Calculated properties

indium gallium oxide (amorphous, 1 In per 2 Ga), O atom (bonded to 3 In and 1 Ga; 2.61 Å from the defect) at an O vacancy holding one H (charge -1; as H on metal; the missing O was bonded to 2 Ga; nearest metals Ga at 1.4 Å, Ga at 1.7 Å, Ga at 2.6 Å, In at 2.9 Å and In at 3.5 Å) by r²SCAN (remark: such values missed their lab check; a learned potential made the glass; metals trap two of the electrons, and in HSE06 such forms are almost never as stable as charge +1) → quadrupole coupling C_Q of ¹⁷O 3.45 MHz, field-gradient asymmetry η 0.56
amorphous oxide with a metal composition of In:Ga:Zn = 4:1:1, O atom (of a hydroxyl; neighbours In at 2.16 Å (which has 6 O), In at 2.32 Å (6 O), In at 2.48 Å (6 O); H at 0.983 Å; 0.98 Å from the defect) at interstitial H (charge -1; as a hydroxyl; nearest metals In at 2.5 Å, In at 2.5 Å, Zn at 2.5 Å, In at 2.8 Å and In at 3.0 Å) by LAK on r2SCAN geometries (remark: such values missed their lab check; a learned potential made the glass; metals trap two of the electrons, and in HSE06 such forms are almost never as stable as charge +1; includes a lasting rearrangement of the glass) → quadrupole coupling C_Q of ¹⁷O -5.85 MHz, field-gradient asymmetry η 0.50
amorphous oxide with a metal composition of In:Ga:Zn = 3:2:1, O atom (bonded to 2 Ga and 1 Zn; 3.35 Å from the defect) at interstitial H (charge -1; as a hydroxyl; nearest metals Ga at 2.6 Å, In at 2.7 Å, In at 2.8 Å, In at 3.0 Å and In at 3.4 Å) by HSE06 on r2SCAN geometries (remark: such values missed their lab check; a learned potential made the glass; it may ionize in a larger cell; metals trap two of the electrons, and in HSE06 such forms are almost never as stable as charge +1) → quadrupole coupling C_Q of ¹⁷O 6.06 MHz
Ga2O3 (amorphous), O atom (bonded to 3 Ga; 3.62 Å from the defect) at an O vacancy holding one H (charge -1; as H on metal; the missing O was bonded to 3 Ga; nearest metals Ga at 1.7 Å, Ga at 1.9 Å, Ga at 2.1 Å, Ga at 3.1 Å and Ga at 3.3 Å) by HSE06 on r2SCAN geometries (remark: such values missed their lab check; a learned potential made the glass; metals trap two of the electrons; includes a lasting rearrangement of the glass) → quadrupole coupling C_Q of ¹⁷O 6.05 MHz
amorphous oxide with a metal composition of In:Ga:Zn = 2:1:3, O atom (bonded to 2 In and 1 Zn; to 3 In and 1 Zn without the defect; 2.86 Å from the defect) at an O vacancy (charge +2; the missing O was bonded to 2 In and 1 Zn; nearest metals Zn at 2.4 Å, Zn at 2.6 Å, In at 2.7 Å, In at 3.0 Å and In at 3.1 Å) by r²SCAN (remark: such values missed their lab check; a learned potential made the glass) → quadrupole coupling C_Q of ¹⁷O 2.90 MHz, field-gradient asymmetry η 0.79
amorphous InGaZnO4, O atom (bonded to 1 In, 1 Ga and 1 Zn; 3.44 Å from the defect) at an O vacancy holding one H (charge -1; as H on metal; the missing O was bonded to 3 In; nearest metals In at 1.7 Å, In at 1.8 Å, In at 2.2 Å, Zn at 3.1 Å and In at 3.2 Å) by LAK on r2SCAN geometries (remark: such values missed their lab check; a learned potential made the glass; it may ionize in a larger cell; metals trap two of the electrons, and in HSE06 such forms are almost never as stable as charge +1) → quadrupole coupling C_Q of ¹⁷O 4.46 MHz
gallium zinc oxide (amorphous, 1 Ga per 1 Zn), O atom (bonded to 2 Ga and 1 Zn at 1.85 to 1.96 Å), defect-free, quenched sample 8 by HSE06 on r2SCAN geometries (remark: such values missed their lab check; a learned potential made the glass) → quadrupole coupling C_Q of ¹⁷O 5.32 MHz
amorphous oxide with a metal composition of In:Ga:Zn = 1:1:2, O atom (bonded to 2 Ga and 1 Zn; 3.44 Å from the defect) at interstitial H (charge -1; as H on metal; nearest metals Zn at 1.6 Å, Zn at 1.9 Å, Ga at 2.5 Å, Zn at 2.6 Å and Ga at 3.0 Å) by LAK on r2SCAN geometries (remark: such values missed their lab check; a learned potential made the glass; usually not the lowest form at this charge) → quadrupole coupling C_Q of ¹⁷O 5.36 MHz
amorphous oxide with a metal composition of In:Ga:Zn = 1:2:1, O atom (bonded to 2 Ga and 1 Zn; 2.73 Å from the defect) at an O vacancy with one H 2.3 Å away (charge -1; as H on metal; the missing O was bonded to 1 In, 2 Ga and 1 Zn; the metals nearest to the vacant site are Ga at 1.6 Å, In at 1.7 Å, Ga at 2.5 Å, Zn at 2.6 Å and In at 3.7 Å) by r²SCAN (remark: such values missed their lab check; a learned potential made the glass; metals trap two of the electrons, and in HSE06 such forms are almost never as stable as charge +1) → quadrupole coupling C_Q of ¹⁷O 5.23 MHz, field-gradient asymmetry η 0.42
indium gallium oxide (amorphous, 1 In per 5 Ga), O atom (bonded to 2 Ga; 3.91 Å from the defect) at an O vacancy holding one H (charge -1; as H on metal; the missing O was bonded to 1 In and 2 Ga; nearest metals Ga at 1.3 Å, Ga at 1.8 Å, In at 2.4 Å, Ga at 3.1 Å and Ga at 3.6 Å) by r²SCAN (remark: such values missed their lab check; a learned potential made the glass; the structure isn't a minimum in HSE06; it may ionize in a larger cell; metals trap two of the electrons, and in HSE06 such forms are almost never as stable as charge +1) → quadrupole coupling C_Q of ¹⁷O 5.27 MHz, field-gradient asymmetry η 0.30
gallium zinc oxide (amorphous, 1 Ga per 5 Zn), O atom (bonded to 4 Zn; 3.98 Å from the defect) at interstitial H (charge -1; as a hydroxyl; nearest metals Zn at 2.3 Å, Zn at 2.3 Å, Zn at 2.4 Å, Zn at 2.6 Å and Zn at 2.9 Å) by HSE06 on r2SCAN geometries (remark: such values missed their lab check; a learned potential made the glass; it may ionize in a larger cell; metals trap two of the electrons, and in HSE06 such forms are almost never as stable as charge +1; includes a lasting rearrangement of the glass) → quadrupole coupling C_Q of ¹⁷O -2.18 MHz
indium zinc oxide (amorphous, 2 In per 1 Zn), O atom (neighbours Zn at 2.03 Å (which has 4 O), Zn at 2.08 Å (4 O), In at 2.09 Å (5 O), In at 2.17 Å (5 O); 3.36 Å from the defect) at an O vacancy (charge +2; the missing O was bonded to 3 In; nearest metals In at 2.0 Å, In at 2.3 Å, Zn at 3.3 Å, In at 3.3 Å and In at 3.6 Å) by r²SCAN (remark: such values missed their lab check; a learned potential made the glass; the structure isn't a minimum in HSE06; includes a lasting rearrangement of the glass) → quadrupole coupling C_Q of ¹⁷O -2.63 MHz, field-gradient asymmetry η 0.61
amorphous oxide with a metal composition of In:Ga:Zn = 5:1:6, O atom (bonded to 1 In, 1 Ga and 2 Zn; 3.54 Å from the defect) at interstitial H (charge +1; as a hydroxyl; nearest metals Zn at 2.4 Å, Ga at 2.6 Å, Zn at 2.6 Å, Zn at 2.7 Å and In at 2.8 Å) by LAK on r2SCAN geometries (remark: such values missed their lab check; a learned potential made the glass) → quadrupole coupling C_Q of ¹⁷O 2.80 MHz
gallium zinc oxide (amorphous, 1 Ga per 2 Zn), O atom (bonded to 1 Ga and 2 Zn; 3.83 Å from the defect) at interstitial H (charge -1; as a hydroxyl; nearest metals Ga at 2.4 Å, Ga at 2.5 Å, Zn at 2.8 Å, Ga at 2.8 Å and Zn at 3.3 Å) by LAK on r2SCAN geometries (remark: such values missed their lab check; a learned potential made the glass; it may ionize in a larger cell; metals trap two of the electrons, and in HSE06 such forms are almost never as stable as charge +1; includes a lasting rearrangement of the glass) → quadrupole coupling C_Q of ¹⁷O 5.02 MHz
gallium zinc oxide (amorphous, 5 Ga per 1 Zn), O atom (bonded to 2 Ga and 1 Zn; 3.58 Å from the defect) at interstitial H (charge -1; as a hydroxyl; nearest metals Ga at 2.3 Å, Ga at 2.5 Å, Ga at 2.6 Å, Zn at 2.7 Å and Ga at 2.9 Å) by HSE06 on r2SCAN geometries (remark: such values missed their lab check; a learned potential made the glass; metals trap two of the electrons; the sign means little, as η is near 1) → quadrupole coupling C_Q of ¹⁷O 4.48 MHz
indium gallium oxide (amorphous, 3 In per 1 Ga), O atom (bonded to 3 In; 3.75 Å from the defect) at an O vacancy (charge +2; the missing O was bonded to 3 In and 1 Ga; nearest metals Ga at 2.0 Å, In at 2.3 Å, In at 2.7 Å, In at 2.8 Å and In at 3.1 Å) by r²SCAN (remark: such values missed their lab check; a learned potential made the glass) → quadrupole coupling C_Q of ¹⁷O 4.27 MHz, field-gradient asymmetry η 0.52
amorphous oxide with a metal composition of In:Ga:Zn = 3:1:2, O atom (bonded to 2 In and 2 Zn; 3.91 Å from the defect) at interstitial H (charge +1; as a hydroxyl; nearest metals Zn at 2.4 Å, In at 2.5 Å, Zn at 2.7 Å, In at 2.8 Å and Ga at 2.8 Å) by r²SCAN (remark: such values missed their lab check; a learned potential made the glass) → quadrupole coupling C_Q of ¹⁷O 1.48 MHz, field-gradient asymmetry η 0.15
amorphous oxide with a metal composition of In:Ga:Zn = 1:3:2, O atom (bonded to 1 In, 1 Ga and 2 Zn; 2.85 Å from the defect) at an O vacancy holding one H (charge +1; as H on metal; the missing O was bonded to 2 In and 1 Ga; nearest metals In at 1.9 Å, In at 2.1 Å, Ga at 2.8 Å, Zn at 3.3 Å and Ga at 3.4 Å) by HSE06 on r2SCAN geometries (remark: such values missed their lab check; a learned potential made the glass) → quadrupole coupling C_Q of ¹⁷O -2.20 MHz
indium zinc oxide (amorphous, 1 In per 2 Zn), O atom (bonded to 1 In and 3 Zn; 2.70 Å from the defect) at an O vacancy with one H 3.9 Å away (charge -1; as H on metal; the missing O was bonded to 1 In and 3 Zn; the metals nearest to the vacant site are In at 1.7 Å, Zn at 1.8 Å, In at 2.4 Å, In at 2.5 Å and Zn at 3.2 Å) by r²SCAN (remark: such values missed their lab check; a learned potential made the glass; it may ionize in a larger cell; metals trap two of the electrons, and in HSE06 such forms are almost never as stable as charge +1; includes a lasting rearrangement of the glass) → quadrupole coupling C_Q of ¹⁷O -1.97 MHz, field-gradient asymmetry η 0.68
amorphous oxide with a metal composition of In:Ga:Zn = 5:1:3, O atom (bonded to 1 In and 2 Zn at 1.90 to 2.00 Å), defect-free, quenched sample 6 by HSE06 on r2SCAN geometries (remark: such values missed their lab check; a learned potential made the glass) → quadrupole coupling C_Q of ¹⁷O 4.35 MHz
gallium zinc oxide (amorphous, 2 Ga per 1 Zn), O atom (bonded to 2 Ga and 1 Zn; 3.63 Å from the defect) at an O vacancy holding one H (charge -1; as H on metal; the missing O was bonded to 2 Ga and 1 Zn; nearest metals Ga at 1.8 Å, Ga at 1.9 Å, Ga at 3.1 Å, Ga at 3.1 Å and Zn at 3.3 Å) by LAK on r2SCAN geometries (remark: such values missed their lab check; a learned potential made the glass; metals trap two of the electrons) → quadrupole coupling C_Q of ¹⁷O 4.66 MHz
indium gallium oxide (amorphous, 1 In per 1 Ga), O atom (bonded to 1 In and 3 Ga at 1.89 to 2.43 Å), defect-free, quenched sample 5 by r²SCAN (remark: such values missed their lab check; a learned potential made the glass) → quadrupole coupling C_Q of ¹⁷O -2.59 MHz, field-gradient asymmetry η 0.20
amorphous oxide with a metal composition of In:Ga:Zn = 2:3:1, O atom (bonded to 1 In and 2 Ga; 2.42 Å from the defect) at interstitial H (charge +1; as a hydroxyl; nearest metals Ga at 2.4 Å, Ga at 2.5 Å, Ga at 2.6 Å, In at 2.8 Å and Zn at 2.8 Å) by r²SCAN (remark: such values missed their lab check; a learned potential made the glass) → quadrupole coupling C_Q of ¹⁷O 4.86 MHz, field-gradient asymmetry η 0.48
indium zinc oxide (amorphous, 5 In per 1 Zn), O atom (bonded to 4 In at 2.09 to 2.28 Å) (the higher in coupling of 2 such), defect-free, quenched sample 5 by r²SCAN (remark: such values missed their lab check; a learned potential made the glass) → quadrupole coupling C_Q of ¹⁷O 2.36 MHz, field-gradient asymmetry η 0.81